Crystal	Case	Method	Remark	Result
(2×1)-reconstructed Si0.5Ge0.5(100) surface with each dimer atom terminated by one chlorine atom	etch step (*Si)GeCl3 → *SiCl + GeCl2(g) (GeCl2 leaving; once the site has reacted with 2 HCl), at the Ge that starts bonded to Cl at 2.15, Cl at 2.16, Cl at 2.16 and Si at 2.45 Å, whose 2.16 Å bond breaks, whose 2.45 Å bond breaks, 1.22 nm² cell	r2SCAN+rVV10	includes the strain of a crowded layer; one random arrangement of the alloy	Si-Cl distance at the transition state (a bond that the reaction forms) 2.29 Å; scissile Ge–Cl bond length in the transition structure 2.66 Å; scissile Ge–Si bond length in the transition structure 2.66 Å
hydroxylated α-cristobalite SiO2(101) with 4.9 single silanols per nm²	etch step (*O)2SiF2 + HCl(g) + H2O(g) → (*O)SiClF2 + *OH + H2O(g) (HCl breaking the Si-O back bond, with H2O as the proton's relay; once the site has reacted with 1 HF), 1.63 nm² cell	r2SCAN+rVV10	the saddle covers only a later part of the step; the saddle covers only part of the step	r(Si-Cl) at the TS, bond formed 2.30 Å; O-H distance at the transition state (a bond that the reaction forms, shorter of two) 1.01 Å; O-H distance at the transition state (a bond that the reaction forms, longer of two) 1.76 Å; Cl-H separation at the saddle point (bond broken in the reaction) 2.02 Å; O-H separation at the saddle point (bond broken in the reaction) 1.00 Å; Si-O separation at the saddle point (bond broken in the reaction) 1.73 Å
silicon (100) surface, 2×1 dimer reconstruction, with one hydrogen atom on each dimer atom	reaction Si-H* + MoCl5 → Si-Cl* + MoHCl4, 1.18 nm² cell	r2SCAN+rVV10	-	dTS(Si–Cl) of the bond formed in the reaction 2.50 Å; dTS(Mo–H) of the bond formed in the reaction 1.89 Å; dTS(Si–H) of the bond cleaved in the reaction 1.65 Å; lower limit of the transition-state imaginary frequency 73 cm⁻¹